When NaSbN₂ [I-42d] is calculated with r²SCAN, the calculated E_g^dir is 1.80 eV.

When Cs₂KLaAs₂ [Ibam] is calculated with HSE, the calculated E_g^dir is 1.74 eV.

We ran HSE on Na₂Ba₂SnO₅ [P4/mmm] and found that its calculated E_g^dir is 3.50 eV.

When ScAlP₂ [I-42d] is calculated with r2SCANh, the calculated E_g^dir is 2.40 eV, the crystallographic density D_x is 2.40 g/cm³ and the energy above the convex hull of competing phases is 329 meV atom⁻¹.

We ran r²SCAN on ScTcH₈ [I-4] (NSP calculation) and found that its calculated E_g^dir is 2.52 eV.

We ran r2SCAN+U on NiZrF₆ [Fm-3m] and found that its calculated E_g^dir is 5.54 eV.

We ran r2SCAN+rVV10 on Cs₂CuFeBr₆ [I4/mmm] and found that its calculated E_g^dir is 0.49 eV.

In experiments on Ga0.8Al0.2As (alloy, F-43m), the band gap is 1.76 eV (film, low temperature, -400 mV bias, photocurrent onset). We ran HSE on ordered Ga₀.₈Al₀.₂As [I-4m2] and found that its calculated E_g^dir is 1.59 eV.

We ran HSE on beta-SnF2 [P212121] and found that its calculated E_g^dir is 4.87 eV.

We ran HSE on cubic YHO [F-43m] and found that its calculated E_g^dir is 5.46 eV.

When BiScSe3 [C2/m] is calculated with HSE, the calculated E_g^dir is 1.86 eV.

We ran r2SCANh on Li₂SrTiO₄ [I-42m] and found that its calculated E_g^dir is 6.26 eV, its crystallographic density D_x is 3.71 g/cm³ and its energy above the convex hull of competing phases is 8 meV atom⁻¹.

When Ir3Se5I [Cm] is calculated with HSE, the calculated E_g^dir is 1.15 eV.

We ran r²SCAN on Bi₄Co₃TcO₁₂ [Pmm2] and found that its calculated E_g^dir is 0.25 eV.

We ran HSE on Lu₄Ni₃O₉ [P-1] and found that its calculated E_g^dir is 4.59 eV.

Measurements on BiFeO3 (rhombohedral R3c) find a density of 8.33 g/cm³ (powder, X-ray density, XRD Rietveld). When BiFeO₃ [Pcca] is calculated with HSE, the calculated E_g^dir is 3.42 eV and the crystallographic density D_x is 7.20 g/cm³.

When NbSiCl₈ [Immm] is calculated with HSE, the calculated E_g^dir is 2.18 eV.

When Rb₂SF₆ [C2/m] is calculated with HSE, the calculated E_g^dir is 6.28 eV.

When Na₂CdS₂ [P2₁/c] is calculated with HSE, the calculated E_g^dir is 2.67 eV.

When Tl3OI [P63/mmc] is calculated with HSE, the calculated E_g^dir is 1.83 eV.

When AgNi(SeO₃)₂ [P2₁/c] is calculated with r²SCAN, the calculated E_g^dir is 0.32 eV.

When CaCu₄MgO₈ [I-4] is calculated with r²SCAN, the calculated E_g^dir is 0.97 eV.

When Na₂MnGeO₄ [Pc] is calculated with r2SCAN+U, the calculated E_g^dir is 2.40 eV.

When CuRhF₆ [P312] is calculated with r²SCAN, the calculated E_g^dir is 0.45 eV.